compound & symmetry & functional & enthalpy of formation [eV per atom] \\
\hline
Li$_{2}$CaSiO$_{4}$ & Pmc2$_{1}$ & r²SCAN & -2.9 \\
Zn$_{3}$SbBr$_{3}$ & R3m & r2SCAN+rVV10 & -0.5 \\
NaCaP & Pnma & r2SCAN+rVV10 & -1.0 \\
LiMgCdIn & I4/mmm & r²SCAN & -0.2 \\